TASK gives an O vacancy with added N near the interface of amorphous Al2O3 on ZnO(11-20) (0.5 Å into the ZnO from interface 1) (remark: one site in one model; a metastable level in HSE06; the defect moves or rebonds away from this site; an unsure charge correction; its depth differs with its charge; the same calculation in HSE06 missed its lab check) a Fermi level position above the ZnO VBM where the stable charge state changes between +5 and +4 of 0.06 eV.